According to r²SCAN, Rb8Au2HgO (P-1) has a number of interstitial electrons per formula unit of 0.02.
According to r²SCAN shifted to the HSE06 gap with spin–orbit coupling, KBiP4O12 (P2_1) has a direct absorption onset at α = 1 μm⁻¹ of 5.34 eV, a calculated optical absorption onset relative to Eg of 0.03 eV, a direct absorption onset at α = 10 μm⁻¹ of 5.43 eV, a direct-transition absorption coefficient α(589 nm) of 0.00 per μm and a maximum theoretical PV efficiency for a 0.5-micrometer-thick absorber (direct absorption only) of 0.0 %.